LiInSe2 in Pna21, (010) surface, atoms: as cut by r²SCAN -> depth of the valence band maximum below the vacuum level in semilocal DFT 5.65 eV, electron affinity Eea calculated with a semilocal XC functional 3.46 eV
LiBeBO3 in P21/c, (10-1) surface by r2SCAN+rVV10 -> depth of the valence band maximum below the vacuum level in semilocal DFT 7.00 eV, electron affinity Eea calculated with a semilocal XC functional 0.05 eV
BaSrZnWO6 in F-43m, (100) surface by r2SCAN+rVV10 (remark: about 1.1 eV more on a face of like energy; the crystal distorts in a learned potential) -> depth of the valence band maximum below the vacuum level in semilocal DFT 4.42 eV, electron affinity Eea calculated with a semilocal XC functional 1.08 eV
tetragonal Ag2BeSiTe4 in I-4, (102) surface plane, against: CdTe by r2SCAN+rVV10 (remark: a learned potential puts a cut that couldn't be used 0.06 J/m² lower) -> depth of the valence band maximum below the vacuum level in semilocal DFT 5.33 eV, electron affinity Eea calculated with a semilocal XC functional 4.08 eV
rhombohedral LiLuS2 (lithium lutetium sulfide) in R-3m, (0001) surface plane, against: Si by r2SCAN+rVV10 -> depth of the valence band maximum below the vacuum level in semilocal DFT 4.60 eV, electron affinity Eea calculated with a semilocal XC functional 2.28 eV
orthorhombic La2ZnO4 (lanthanum zinc oxide) in Pnma, (210) surface plane by r²SCAN -> depth of the valence band maximum below the vacuum level in semilocal DFT 5.31 eV, electron affinity Eea calculated with a semilocal XC functional 2.02 eV
monoclinic Sr3Al2O6 (strontium aluminum oxide) in P21/c, (010) surface plane by r2SCAN+rVV10 (remark: the crystal distorts in a learned potential) -> depth of the valence band maximum below the vacuum level in semilocal DFT 5.73 eV, electron affinity Eea calculated with a semilocal XC functional 1.24 eV
calcium-ferrite-type CaGa2O4 in Pnma, (101) surface by r2SCAN+rVV10 -> depth of the valence band maximum below the vacuum level in semilocal DFT 7.69 eV, electron affinity Eea calculated with a semilocal XC functional 3.59 eV
orthorhombic Li2SiO3 in Cmc21, (010) surface plane by r2SCAN+rVV10 -> depth of the valence band maximum below the vacuum level in semilocal DFT 6.90 eV, electron affinity Eea calculated with a semilocal XC functional 0.86 eV
MgGa2SnN4 in Pc, (210) surface by r2SCAN+rVV10 -> depth of the valence band maximum below the vacuum level in semilocal DFT 5.74 eV, electron affinity Eea calculated with a semilocal XC functional 3.96 eV
chalcopyrite BeGeP2, (110) surface plane, against: GaP by r2SCAN+rVV10 -> depth of the valence band maximum below the vacuum level in semilocal DFT 5.57 eV, electron affinity Eea calculated with a semilocal XC functional 4.47 eV
orthorhombic Sc3BO6 in Pnma, (021) surface plane by r2SCAN+rVV10 (remark: about 2.1 eV less on a face of like energy) -> depth of the valence band maximum below the vacuum level in semilocal DFT 7.76 eV, electron affinity Eea calculated with a semilocal XC functional 2.87 eV